Simulation summary

FrNa5As2 [Immm]; r2SCAN+rVV10; closest Na–As contact distance 2.81 angstrom; closest Fr–Na contact distance 3.93 angstrom
Mo2 Na1 O8 Ru1 [C2/m]; r2SCAN+U; closest Mo–O contact distance 1.71 angstrom; closest Ru–O contact distance 2.01 angstrom; closest Na–O contact distance 2.41 angstrom
Sc3Zn2Al [P4/mmm]; r2SCAN meta-GGA; closest Sc–Zn contact distance 2.88 angstrom; closest Sc–Al contact distance 2.94 angstrom
Fe₃(SO₄)₄·14H₂O [P1̄]; r2SCAN+U+rVV10; closest H–O contact distance 0.97 angstrom; closest S–O contact distance 1.46 angstrom; closest Fe–O contact distance 1.96 angstrom
Cu1 Fe2 Zn1 [Cmm2]; r2SCAN meta-GGA; minimum Fe–Fe interatomic distance 2.48 angstrom; minimum Cu–Cu interatomic distance 2.51 angstrom; minimum Zn–Zn interatomic distance 2.51 angstrom
LiAg2CdCl6 [R3]; r2SCAN meta-GGA; closest Li–Cl contact distance 2.52 angstrom; closest Cd–Cl contact distance 2.60 angstrom; closest Ag–Cl contact distance 2.62 angstrom
F6 K2 Rb1 Tl1 [P2₁/c]; r2SCAN meta-GGA; closest Tl–F contact distance 2.16 angstrom; closest K–F contact distance 2.63 angstrom; closest Rb–F contact distance 2.66 angstrom
Co5 Ga3 Mn2 [R3̄m]; r2SCAN meta-GGA; closest Co–Ga contact distance 2.40 angstrom; closest Mn–Co contact distance 2.42 angstrom
ordered IrGa₀.₂₅Al₀.₇₅ [P4/mmm]; r2SCAN meta-GGA; closest Ir–Al contact distance 2.60 angstrom; closest Ir–Ga contact distance 2.61 angstrom
Ag1 La3 Si1 Te7 [P6₃]; r2SCAN+rVV10; closest Si–Te contact distance 2.49 angstrom; closest Ag–Te contact distance 2.71 angstrom; closest La–Te contact distance 3.25 angstrom
BaSr2CaCl8 [Pmmm]; r2SCAN+rVV10; closest Ca–Cl contact distance 2.89 angstrom; closest Sr–Cl contact distance 2.98 angstrom; closest Ba–Cl contact distance 3.09 angstrom
ordered AlSI₀.₅Cl₀.₅ [Cm]; r2SCAN+rVV10; closest Al–Cl contact distance 2.10 angstrom; closest Al–S contact distance 2.30 angstrom; closest Al–I contact distance 2.46 angstrom
Ca1 Cr1 Mg14 O16 [Pmmm]; r2SCAN+U; closest Mg–O contact distance 2.01 angstrom; closest Cr–O contact distance 2.08 angstrom; closest Ca–O contact distance 2.14 angstrom
La3 Pd1 [Cmcm]; r2SCAN meta-GGA; closest La–Pd contact distance 2.99 angstrom
TiV(PO4)3 [R3c]; r2SCAN meta-GGA; closest P–O contact distance 1.51 angstrom; closest V–O contact distance 1.81 angstrom; closest Ti–O contact distance 1.91 angstrom
B2 Cu2 Ga1 Rh5 [P4/mbm]; r2SCAN meta-GGA; closest Rh–B contact distance 2.11 angstrom; closest Rh–Ga contact distance 2.52 angstrom; closest Cu–B contact distance 2.55 angstrom